Calculations on single Ag atom on free-standing monolayer 1H-WSe2 with one Se of the top layer substituted by O with rev-vdW-DF2 on r²SCAN+rVV10 geometries (remark: the same calculation in r2SCAN+rVV10 missed its lab check) yield a binding energy (at its deepest site, against the free atom, positive if bound) of 0.61 eV, an energy relative to the free atom (at the transition state for passing through) of 3.98 eV, an energy relative to an adatom on the pristine sheet (at its deepest site) of -0.03 eV and an energy relative to an adatom on the pristine sheet (at the transition state for passing through) of 4.56 eV.
Calculations on a freestanding anatase (I41/amd) TiO2 (101) slab with 4 cation layers (clean surface) with HSE06 on r²SCAN+rVV10 geometries (remark: not checked against measurements; the k-mesh can miss a band edge) yield an ionisation energy (mean of both faces) of 8.47 eV, an electron affinity (mean of both faces) of 4.59 eV and a calculated band gap (counting any surface states) of 3.88 eV.
With r2SCAN meta-GGA, we obtain for an H on metal at interstitial H (charge -1) in amorphous In-Zn oxide (In:Zn = 2:1) (remark: such values missed their lab check, which had only other elements; a learned potential made the glass; some sites aren't minima in HSE06; most sites probably have a lower form) a size of the quadrupole coupling C_Q of ²H (mean over 8 sites) of 0.054 MHz, a size of the quadrupole coupling C_Q of ²H (lowest of 8 sites) of 0.033 MHz, a size of the quadrupole coupling C_Q of ²H (highest of 8 sites) of 0.084 MHz, a scatter (1σ) of the size of the quadrupole coupling C_Q of ²H (over 8 sites) of 0.018 MHz, a size of the quadrupole coupling C_Q of ²H (mean over the 4 sites where it's bonded to 2 In) of 0.048 MHz and a size of the quadrupole coupling C_Q of ²H (mean over the 3 sites where it's bonded to 1 In and 1 Zn) of 0.061 MHz.
Calculations on an O atom (bonded to 1 In and 2 Ga; 2.76 Å from the defect) at an O vacancy holding two H (charge +2; as one H on metal and a hydroxyl; the missing O was bonded to 1 In and 3 Ga; nearest metals Ga at 1.9 Å, Ga at 2.2 Å, Ga at 2.3 Å, In at 2.5 Å and Ga at 3.6 Å) in amorphous InGaO_x (In/Ga = 1/5) with r2SCAN meta-GGA (remark: not checked against measurements; a learned potential made the glass; without the cell's charged background, about 0.2 eV higher per unit of positive charge; with the core hole its sign may differ) yield an initial-state O 1s binding-energy shift (relative to its element's mean in the defect-free film) of -0.16 eV and an initial-state O 1s binding-energy shift (relative to the same atom without the defect) of 0.15 eV.
Calculations on interstitial H in the SiO2/Si(110) interface region (7.5 Å into Si from interface 2, 2 Si bonds at q = +1, 1 Si bonds at q = -1) with r2SCAN meta-GGA (remark: one site in one model; the same calculation in HSE06 missed its lab check) yield a transition level above valence band of Si (+1/-1) of 0.56 eV.
Calculations on the reaction O-H* + Hf(MeCp)2Me2 → O-Hf(MeCp)Me2* + MeCpH (Hf(MeCp)2Me2 = dimethylbis(methylcyclopentadienyl)hafnium) at a full inhibitor layer of acetic acid (bound by AcOH + OH* → C2H3O2* + H2O; 6.7 per nm²), less one molecule per cell, on a-HfO2 with an OH site density of 6.7 sites/nm² (supercell area 1.19 nm², p_gas = 10 Pa) with transition-state theory on r²SCAN+rVV10 (remark: not checked against measurements; a higher saddle may lie on the way; a surface atom is drawn up, over an unknown barrier; from a constrained structure, not a true saddle; one patch of a glass that a learned potential made; the true top may be higher; with estimated vibrations) yield a log10 of the prefactor of the reaction from the adsorbed state in s⁻¹ (250 °C) of 11.9 and a log10 of the rate constant of the reaction from the adsorbed state in s⁻¹ (250 °C) of -10.2.
Calculations on an individual Co adatom on Co(0001) with a 25% monolayer coverage of I with RPBE (remark: the added element's arrangement is assumed) yield a distance to the nearest Co atom (at the easiest hop's saddle) of 2.21 Å, a height above the clean surface's outermost atom (at the easiest hop's saddle) of -0.27 Å, a Bader charge (at the easiest hop's saddle) of 0.42 e and a magnitude of its Hirshfeld spin moment (at the easiest hop's saddle) of 1.84 μB.
Calculations on gaseous HfCp(NMe2)3 (name: (cyclopentadienyl)tris(dimethylamido)hafnium) with ωB97M-V//ωB97X-D3(BJ) (remark: not checked against measurements) yield a vertical ionization energy of 7.19 eV and an adiabatic ionization energy of 6.76 eV.
Calculations on the elementary step SiH4* → SiH3* + H* on (CH3)3CN-covered Mo(110) with 2.9 preadsorbed (CH3)3CN per nm² (cell cross-section 1.75 nm^2) with r²SCAN+rVV10//rev-vdW-DF2 (remark: the same calculation in rev-vdW-DF2 missed its lab check on clean surfaces' barriers; it may split as it lands) yield an activation barrier from the adsorbed reactant of 0.18 eV.
With LAK on r²SCAN geometries, we obtain for an O atom (bonded to 1 In and 2 Ga; 2.92 Å from the defect) at an O vacancy holding one H (charge +1; as H on metal; the missing O was bonded to 2 In and 1 Ga; nearest metals Ga at 1.9 Å, In at 2.3 Å, In at 2.6 Å, Zn at 2.8 Å and In at 3.1 Å) in a-InGaZnO4 (cooling rate 270 K/ps) (remark: such values missed their lab check; a learned potential made the glass) a quadrupole coupling C_Q of ¹⁷O of 4.30 MHz.
With ωB97M-V//ωB97X-D3(BJ), we obtain for gaseous PH2(OMe) (name: methoxyphosphine) a P 3p share of the orbital emptied by vertical ionization of 64 %, a P 3s share of the orbital emptied by vertical ionization of 15 %, a H 1s share of the orbital emptied by vertical ionization of 11 %, a O 2p share of the orbital emptied by vertical ionization of 5 % and a root-mean-square radius of the orbital emptied by vertical ionization of 1.5 Å.
With RPBE ΔSCF on r²SCAN+rVV10 geometries, we obtain for a C atom (in C14H17Ru; bonded to H, 2 C and Ru; one of 7 alike) of the adsorbed product of the step Ru(EtCp)2 → C14H17Ru* + H* (Ru(EtCp)2 dissociates at a C-H bond of an ethyl's CH3) on Ru(0001), with a quarter layer of O in hcp hollows (2×2) (coverage 0.99 per nm²) (remark: its lab check passed, but had no case like this; the product may have lower forms) a core-level C 1s binding energy (from the Fermi level, calibrated to one measured line) of 284.37 eV.
With r²SCAN+rVV10//rev-vdW-DF2, we obtain for the reaction (Cp)* → CHCHCHCHCH* on Co/Si-terminated CoSi(100) (remark: the same calculation in rev-vdW-DF2 missed its lab check; the barrier may be too low, as DFT didn't follow the whole path; the slab's lower magnetic state isn't used) an activation barrier from the adsorbed reactant of 1.08 eV.
With r²SCAN+rVV10, we obtain for wurtzite GaN co-doped with Be (12.5% of cation sites) and Sn (12.5% of cation sites) (fully relaxed Ga36Be6Sn6N48 supercell, one special quasi-random structure) (remark: this method missed its lab check) an optical permittivity perpendicular to c of 5.67 and an optical permittivity along c of 5.90.
With PBEsol + Landauer transport, we obtain for fcc Cu bicrystal with an asymmetric 52.2° Σ75 boundary (3 -4 0)∥(2 -11 10) and interstitial C at the boundary (stability rank 37 (of 70 sites, from the most stable down) by ML interatomic potential, 1.04 solute atoms per nm² of area) (remark: the same calculation in r2SCAN missed its lab check on pure metals' clean boundaries; may depend on the cell's size) a specific resistance added to the clean boundary's of 0.080 fΩ m², a specific resistance of 0.275 fΩ m², a mean electron reflection probability of 24.3 % and a Landauer conductance per area of 0.8848 ×10¹⁵ S/m².
With r2SCAN meta-GGA, we obtain for a vacancy of O next to a vacancy of O in β-Ga2O3 (C2/m) (on the O site with 3 Ga neighbours at a mean 1.87 Å and the O site with 3 Ga neighbours at a mean 1.87 Å, net spin 1 μB at charge +1 and 0 μB at charge 0, in a metastable form at charge +1) (remark: one charge is never the lowest (negative U); the host also self-traps holes; such barriers missed their lab check, and real ones can be far lower) a classical capture barrier from the configuration-coordinate curves (hole capture at charge 0) of 0.01 eV and a Marcus capture barrier (hole capture at charge 0) of 0.00 eV.